At the optB88-vdW//rev-vdW-DF2 level, the decomposition of surface-bound CCCC to 2 surface-bound C2 fragments on aluminum/scandium-terminated Al3Sc(111) (remark: the same calculation in rev-vdW-DF2 missed its lab check) shows an ETS − EIS, with the adsorbed reactant as initial state of 0.83 eV. According to optB88-vdW//rev-vdW-DF2, the reaction Mo(Cp)* + H* → Mo* + CpH* on Mo(321) (remark: the same calculation in rev-vdW-DF2 missed its lab check; the saddle is only one stage's, and another may be higher; DFT didn't follow the whole path) has an E_act vs. separately adsorbed reactants of 1.60 eV.